We ran r²SCAN with HSE06 band edges on a substitutional Cu impurity at the Zn site (CuZn) in ordered Mg0.125Zn0.875Se (No. 216) (an ordered alloy, on the 4b site with 4 Se neighbours at a mean 2.47 Å, in the growth that favours it most, with chemical potentials relative to the elements of -0.37 eV for Cu and -1.67 eV for Zn) (remark: not checked against measurements) and found that its E_f(q = -1, E_F = E_VBM) is 1.54 eV and its defect formation enthalpy with the Fermi energy at midgap is 0.29 eV.
When a substitutional Sc impurity at the Ta site (ScTa) in orthorhombic tantalum(V) nitride (on the 4c site with 6 N neighbours at a mean 2.08 Å, with chemical potentials relative to the elements of -3.73 eV for Sc and -1.68 eV for Ta) is calculated with r²SCAN with HSE06 band edges (remark: not checked against measurements), the E_f(q = +3, E_F = E_VBM) is 0.64 eV, the E_f(q = +2, E_F = E_VBM) is 1.36 eV, the E_f(q = +1, E_F = E_VBM) is 2.57 eV and the E_f(q = 0, E_F = E_VBM) is 3.98 eV.
When Cl on S's site in Zn4SeS3 (P-43m) (an ordered alloy, in the growth that favours it most, with chemical potentials relative to the elements of -2.07 eV for Cl and -1.97 eV for S) is calculated with r²SCAN with HSE06 band edges (remark: not checked against measurements), the E_f(q = +1, E_F = E_VBM) is -1.34 eV, the E_f(q = -1, E_F = E_VBM) is 4.40 eV and the defect formation enthalpy with the Fermi energy at midgap is 0.17 eV.
When a substitutional Pd impurity at the Li site (PdLi) in ferroelectric lithium tantalate (No. 161) (in the growth that favours it most, with chemical potentials relative to the elements of 0 eV for Pd and -3.27 eV for Li) is calculated with r²SCAN with HSE06 band edges (remark: not checked against measurements), the E_f(q = +3, E_F = E_VBM) is -6.33 eV, the E_f(q = +2, E_F = E_VBM) is -3.90 eV, the E_f(q = +1, E_F = E_VBM) is -1.43 eV, the E_f(q = 0, E_F = E_VBM) is 2.12 eV, the E_f(q = -1, E_F = E_VBM) is 5.77 eV and the defect formation enthalpy with the Fermi energy at midgap is 1.29 eV.
When interstitial Pd (Pd_i) in dysprosium oxide (No. 206) (in the growth that favours it most, with chemical potentials relative to the elements of 0 eV for Pd) is calculated with r²SCAN with HSE06 band edges (remark: a lower state may be missing; the guest's 4f shell is frozen; not checked against measurements), the E_f(q = +2, E_F = E_VBM) is -1.49 eV, the E_f(q = +1, E_F = E_VBM) is 0.66 eV, the E_f(q = 0, E_F = E_VBM) is 3.51 eV, the E_f(q = -1, E_F = E_VBM) is 8.70 eV, the E_f(q = -2, E_F = E_VBM) is 12.83 eV and the defect formation enthalpy with the Fermi energy at midgap is 3.38 eV.
When a substitutional vanadium impurity at the Bi site in α-bismuth selenide (in the growth that favours it most, with chemical potentials relative to the elements of -1.99 eV for V and -0.54 eV for Bi) is calculated with r²SCAN+rVV10 with HSE06 band edges (remark: the defect may not keep this charge in a larger cell; not checked against measurements), the E_f(q = +2, E_F = E_VBM) is 0.71 eV.
When a substitutional Ru impurity at the Zr site (RuZr) in zircon-type ZrSiO4 (in the growth that favours it most, with chemical potentials relative to the elements of -1.39 eV for Ru and -9.29 eV for Zr) is calculated with r²SCAN with HSE06 band edges (remark: an unsure finite-size correction; not checked against measurements), the E_f(q = -4, E_F = E_VBM) is 22.39 eV.
We ran r²SCAN with HSE06 band edges on Pt on La's site in hexagonal La2O3 (P-3m1) (in the growth that favours it most, with chemical potentials relative to the elements of -0.49 eV for Pt and -7.53 eV for La) (remark: the defect may not keep this charge in a larger cell; not checked against measurements) and found that its E_f(q = +7, E_F = E_VBM) is -3.26 eV.
We ran r²SCAN with HSE06 band edges on interstitial Au (Au_i) in ordered Ga0.875Al0.125As (No. 216) (an ordered alloy, in the growth that favours it most, with chemical potentials relative to the elements of 0 eV for Au) (remark: a lower state may be missing; not checked against measurements) and found that its E_f(q = +1, E_F = E_VBM) is 1.74 eV, its E_f(q = 0, E_F = E_VBM) is 3.07 eV, its E_f(q = -1, E_F = E_VBM) is 4.14 eV and its defect formation enthalpy with the Fermi energy at midgap is 2.48 eV.
We ran r²SCAN with HSE06 band edges on Bi on Al's site in InAl3As4 (P-43m) (an ordered alloy, in the growth that favours it most, with chemical potentials relative to the elements of 0 eV for Bi and -1.2 eV for Al) (remark: not checked against measurements) and found that its E_f(q = +2, E_F = E_VBM) is 0.10 eV, its E_f(q = +1, E_F = E_VBM) is 0.47 eV, its E_f(q = 0, E_F = E_VBM) is 1.39 eV, its E_f(q = -1, E_F = E_VBM) is 3.64 eV, its E_f(q = -2, E_F = E_VBM) is 6.06 eV and its defect formation enthalpy with the Fermi energy at midgap is 1.39 eV.
We ran r²SCAN with HSE06 band edges on As on O's site in tetragonal BaTiO3 (P4mm) (on the 1b site with 2 Ti neighbours at a mean 2.05 Å, in the growth that favours it most, with chemical potentials relative to the elements of -0.18 eV for As and -4.18 eV for O) (remark: the perfect host is probably unstable at 0 K; an unsure finite-size correction; not checked against measurements) and found that its E_f(q = +7, E_F = E_VBM) is -7.54 eV and its E_f(q = +6, E_F = E_VBM) is -5.96 eV.
When a substitutional Ge impurity at the Se site (GeSe) in sphalerite zinc selenide (in the growth that favours it most, with chemical potentials relative to the elements of 0 eV for Ge and -1.7 eV for Se) is calculated with r²SCAN with HSE06 band edges (remark: an unsure finite-size correction; not checked against measurements), the E_f(q = +4, E_F = E_VBM) is 0.99 eV.
We ran r²SCAN with HSE06 band edges on Pb on Ga's site in GaAl3P4 (P-43m) (an ordered alloy, in the growth that favours it most, with chemical potentials relative to the elements of -0.04 eV for Pb and -1 eV for Ga) (remark: not checked against measurements) and found that its E_f(q = +1, E_F = E_VBM) is -0.27 eV and its E_f(q = -1, E_F = E_VBM) is 3.53 eV.
We ran r²SCAN with HSE06 band edges on a substitutional Sr impurity at the Sc site (SrSc) in cubic scandium oxide (on the 8a site with 6 O neighbours at a mean 2.12 Å, in the growth that favours it most, with chemical potentials relative to the elements of -5.11 eV for Sr and -8.01 eV for Sc) (remark: not checked against measurements) and found that its E_f(q = +1, E_F = E_VBM) is 2.09 eV.
When a substitutional Mg impurity at the Al site (MgAl) in ordered Ga0.5Al0.5Sb (No. 115) (an ordered alloy, in the growth that favours it most, with chemical potentials relative to the elements of -0.82 eV for Mg and -0.48 eV for Al) is calculated with r²SCAN+rVV10 with HSE06 band edges (remark: not checked against measurements), the E_f(q = -1, E_F = E_VBM) is 1.01 eV and the defect formation enthalpy with the Fermi energy at midgap is 0.46 eV.
When interstitial Si (Si_i) in Al7BN8 (No. 8) (an ordered alloy, in the growth that favours it most, with chemical potentials relative to the elements of 0 eV for Si) is calculated with r²SCAN with HSE06 band edges (remark: a lower state may be missing; the guest may have taken a host atom's site; an unsure finite-size correction; not checked against measurements), the E_f(q = +4, E_F = E_VBM) is -7.21 eV.
When interstitial Ag (Ag_i) in rock-salt lead selenide (No. 225) (in the growth that favours it most, with chemical potentials relative to the elements of 0 eV for Ag) is calculated with r²SCAN+rVV10 with HSE06 band edges (remark: a lower state may be missing; not checked against measurements), the E_f(q = +1, E_F = E_VBM) is 0.72 eV and the defect formation enthalpy with the Fermi energy at midgap is 1.08 eV.
When Y on Ga's site in Ga3AlP4 (P-43m) (an ordered alloy, in the growth that favours it most, with chemical potentials relative to the elements of -2.7 eV for Y and 0 eV for Ga) is calculated with r²SCAN with HSE06 band edges (remark: not converged with the cell's size; the defect may not keep this charge in a larger cell; not checked against measurements), the E_f(q = +1, E_F = E_VBM) is 3.00 eV, the E_f(q = -1, E_F = E_VBM) is 5.01 eV and the E_f(q = -2, E_F = E_VBM) is 7.79 eV.
We ran r²SCAN with HSE06 band edges on a substitutional Cd impurity at the Al site (CdAl) in magnesium aluminate spinel (in the growth that favours it most, with chemical potentials relative to the elements of -1.42 eV for Cd and -6.77 eV for Al) (remark: not converged with the cell's size; not checked against measurements) and found that its E_f(q = -1, E_F = E_VBM) is 4.64 eV, its E_f(q = -2, E_F = E_VBM) is 12.57 eV and its defect formation enthalpy with the Fermi energy at midgap is 1.05 eV.
When a substitutional Pt impurity at the Ce site (PtCe) in ceria (CeO2) (with the pure elements as reservoirs) is calculated with HSE06 (remark: an unsure finite-size correction; a hybrid suits this metal reservoir poorly; not checked against measurements), the E_f(q = +6, E_F = E_VBM) is 4.20 eV.
When interstitial Mn in GaAl7N8 (Cm) (an ordered alloy, in the growth that favours it most, with chemical potentials relative to the elements of -0.39 eV for Mn) is calculated with r²SCAN with HSE06 band edges (remark: a lower state may be missing; an unsure finite-size correction; not checked against measurements), the E_f(q = +4, E_F = E_VBM) is -0.29 eV and the E_f(q = +3, E_F = E_VBM) is 0.19 eV.
When a substitutional Sr impurity at the Ga site (SrGa) in α-gallium oxide (in the growth that favours it most, with chemical potentials relative to the elements of -5.75 eV for Sr and -3.53 eV for Ga) is calculated with r²SCAN with HSE06 band edges + a polaron self-interaction correction (remark: not converged with the cell's size; not checked against measurements), the E_f(q = 0, E_F = E_VBM) is 4.32 eV.
When a substitutional Bi impurity at the C site (BiC) in boron carbide (No. 8) (on the 2a site with 6 B neighbours at a mean 1.74 Å, in the growth that favours it most, with chemical potentials relative to the elements of 0 eV for Bi and -0.55 eV for C) is calculated with r²SCAN with HSE06 band edges (remark: not converged with the cell's size; not checked against measurements), the E_f(q = +1, E_F = E_VBM) is 6.12 eV, the E_f(q = 0, E_F = E_VBM) is 9.27 eV, the E_f(q = -1, E_F = E_VBM) is 11.90 eV, the E_f(q = -2, E_F = E_VBM) is 15.82 eV, the E_f(q = -3, E_F = E_VBM) is 20.02 eV and the defect formation enthalpy with the Fermi energy at midgap is 8.01 eV.
When interstitial Mg in galena (PbS) (Fm-3m) (in the growth that favours it most, with chemical potentials relative to the elements of -2.06 eV for Mg) is calculated with r²SCAN+rVV10 with HSE06 band edges (remark: a lower state may be missing; not checked against measurements), the E_f(q = +2, E_F = E_VBM) is 0.70 eV and the defect formation enthalpy with the Fermi energy at midgap is 1.51 eV.